## bare, unpassivated (-111) surface of the monoclinic polymorph of ZrO<sub>2</sub>, surface Zr atom (bonded to 7 O, and to S of the adsorbate; 1.5 Å below the adsorbate-free surface's top heavy atom) beside reacted MeSH (split into CH3S (on Zr) and H (on O)), adsorbed at an areal density of 0.75/nm²
PBEsol ΔSCF on r2SCAN+rVV10 geometries results
remark: its lab check passed, but had no case like this; its calibration, in a metal, may not carry over; other products may be lower; less sure for a transition metal in a compound
Zr 3d5/2 core ionization energy (relative to the vacuum level of the surface with no adsorbate, calibrated using one experimental peak): 186.43 eV